We ran DFT-PBEsol on NaCu7O4 (space group C2/m) and found that its calculated minimum vertical band gap is 0.920 eV.